[r2SCAN] V₂Os₃Si₂ (#160): number of 3d electrons per vanadium atom in filled states = 3.8, centre of gravity of the occupied V 3d states with respect to the Fermi energy = -2.44 eV, number of 5d electrons per osmium atom in filled states = 7.1, centre of gravity of the occupied Os 5d states with respect to the Fermi energy = -3.17 eV, number of 3p electrons per silicon atom in filled states = 2.9, centre of gravity of the occupied Si 3p states with respect to the Fermi energy = -4.29 eV
[r2SCAN] Co8Ni (I4/mmm): nearest-neighbour Co–Co distance = 2.48 Å, shortest Co–Ni distance = 2.48 Å
[r2SCAN] Y₃TiGa₁₂ (#123): E_form = -0.48 eV/atom
[r2SCAN] Ce2GaAl5 (Amm2): V/N = 21.1 Å³/atom
[r2SCAN] LaPd₄In₈ (#139): number of 5d electrons per lanthanum atom in filled states = 2.3, centre of gravity of the occupied La 5d states with respect to the Fermi energy = -2.27 eV, number of 4f electrons per lanthanum atom in filled states = 0.1, centre of gravity of the occupied La 4f states with respect to the Fermi energy = -1.76 eV, number of 4d electrons per palladium atom in filled states = 9.3, centre of gravity of the occupied Pd 4d states with respect to the Fermi energy = -3.22 eV
[r2SCAN+U] MgMnO3 (Pnma): electron effective mass along the b axis = 0.62 mₑ, electron effective mass along the c axis = 1.3 mₑ, electron mass parallel to the a-axis = 1.7 mₑ
[r2SCAN] brenkite (Ca₂(CO₃)F₂): hole effective mass along [010] = 38 mₑ, mh* along c = 39 mₑ
[r2SCAN] Rb4LiNp3O12 (Im-3m): calculated band gap including spin-orbit coupling = 0.37 eV
[r2SCAN] Mo₃PtN (#221): DOS at the Fermi level = 0.73 per eV per atom
[r2SCAN] Co₂NiPt (#119): nearest-neighbour Co–Co distance = 2.55 Å, shortest Co–Ni distance = 2.55 Å, shortest Co–Pt distance = 2.55 Å
[r2SCAN] Ca₂Rh₅Ga₄ (#69): DOS at the Fermi level = 0.55 per eV per atom
[r2SCAN] Mg₃RhAl₃Ge₂ (#189): reflectivity at 450 nm = 50 %, reflectivity at 550 nm = 55 %, reflectivity at 633 nm = 54 %, reflectivity at 650 nm = 53 %
[r2SCAN] Ba₂CuTaS₅ (#36): centre of gravity of the occupied S 3p states with respect to the Fermi energy = -2.81 eV
[r2SCAN] CrFe (#129): nearest-neighbour Fe–Fe distance = 2.47 Å, nearest-neighbour Cr–Cr distance = 2.53 Å
[r2SCAN] Ba2CeAg5S6 (C2/m): electron effective mass in a direction tilted 12 degrees from the a axis = 0.68 mₑ, electron effective mass along the b axis = 1.0 mₑ, electron m* at 12° relative to the a–b plane normal = 3.3 mₑ
[r2SCAN+rVV10] LiHgI (#63): E above hull = 178 meV atom⁻¹, cohesion energy = 2.00 eV/atom, mass density = 5.35 g/cm^3, ΔHf (incl. SOC) = -0.701 eV/atom
[r2SCAN] Cu3Cr4S8 (R3m): shortest Cu–S distance = 2.19 Å, shortest Cr–S distance = 2.34 Å
[r2SCAN+SOC] RbTl₂Sn₂Cl₇ (#44): valence-band spin-splitting energy = 32 meV, conduction band spin-splitting energy = 67 meV
[r2SCAN] CdFeSn(PO₄)₃ (#161), 119Sn Mössbauer spectrum: chemical isomer shift of tin relative to SnO₂ or CaSnO₃ = -0.29 mm/s, Sn Mössbauer ΔEQ = -0.05 mm/s, electric field gradient Vzz at Sn = 0.60 ×10²¹ V/m², Sn-site field-gradient asymmetry parameter = 0.00
[r2SCAN] Au₂InSb (#187) (remark: metallic, and in good metals electrons carry most of the heat): Wiedemann–Franz estimate of κe at T = 300 K = 45 W/mK, bulk modulus divided by modulus of rigidity = 3.79, longitudinal sound velocity vL = 3.26 km s⁻¹, transverse acoustic velocity = 1.44 km s⁻¹, vm = 1.63 km s⁻¹, θD = 171 K, minimum phonon thermal conductivity = 0.42 W/mK
[r2SCAN+rVV10] CsTlNpSe₃ (#11): effective mass of electrons = 16.00 mₑ
[r2SCAN] Au₈Al₂Si (#71): shortest Au–Si distance = 2.49 Å, shortest Au–Al distance = 2.69 Å, nearest-neighbour Au–Au distance = 2.77 Å
[r2SCAN+SOC] Sr2Ge3O8 (C2/m): valence-band spin-splitting energy = 0.00 meV, coefficient α of the SOC-induced valence-band spin splitting = 0.00 eV Å, conduction band spin-splitting energy = 0.00 meV, spin-splitting parameter α of the conduction band = 0.00 eV Å
[HSE06] Cs₂Pa₂S₅ (#64): largest unsigned sphere-projected magnetic moment among protactinium sites = 0.86 μB
[r2SCAN] Sr₂Mn₂CuAs₂O₂ (#119): number of 4p electrons per arsenic atom in filled states = 4.5, centre of gravity of the occupied As 4p states with respect to the Fermi energy = -2.98 eV, number of 2p electrons per oxygen atom in filled states = 5.3, centre of gravity of the occupied O 2p states with respect to the Fermi energy = -4.35 eV
[r2SCAN] RbSrTaO4 (P21/m): E above hull = 128 meV atom⁻¹, cohesion energy = 5.98 eV/atom, mass density = 4.66 g/cm^3, ΔHf (incl. SOC) = -2.858 eV/atom
[r2SCAN] In₃Ga₄ (#139): DOS at the Fermi level = 0.40 per eV per atom
[r2SCAN] β-PbTeO₃: effective mass of electrons = 0.87 mₑ
[r2SCAN+rVV10] K2CdBrCl3 (Immm): electric field gradient Vzz at K = -1.17 ×10²¹ V/m², K-site field-gradient asymmetry parameter = 0.26, abs(CQ) for K = 1.70 MHz, highest NQR transition frequency for K = 0.860 MHz, electric field gradient Vzz at Cd = -4.81 ×10²¹ V/m², Cd-site field-gradient asymmetry parameter = 0.27
[r2SCAN+rVV10] W₃MoSe₄S₄ (#156): number of 5d electrons per tungsten atom in filled states = 4.9, band center ε_5d − E_VBM of occupied W states = -3.71 eV, number of 4d electrons per molybdenum atom in filled states = 5.3, band center ε_4d − E_VBM of occupied Mo states = -2.97 eV, number of 4p electrons per selenium atom in filled states = 4.2, band center ε_4p − E_VBM of occupied Se states = -3.55 eV
[r2SCAN] IrZnB (#11): absorption cross section per particle volume (C_abs/V) for a small sphere immersed in water, 400 to 700 nm = 12 μm²/μm³, absorption cross section per particle volume (C_abs/V) for a small sphere immersed in water, 700 to 1350 nm = 4.9 μm²/μm³
[r2SCAN shifted to the HSE06 gap] BaInNbO₅ (#15): static refractive index n(0) = 2.02, electronic dielectric constant = 4.10, optical constant n at 589 nm = 2.08, birefringence Δn at long wavelengths = 0.031, birefringence at 589 nm = 0.040, Abbe no. = 24